First-principles data

When KMn4AsSe3 [C2/m] is calculated with r2SCAN+rVV10, the calculated band gap is 1.18 eV.

We ran hybrid DFT (HSE06) on Zn₃Rb₂S₄ [Ibam] and found that its calculated band gap is 3.73 eV.